Simulation summary

Crystal  Space group  Functional  Calculated smallest direct gap [eV]
LuS2  P21/c  r²SCANh  2.144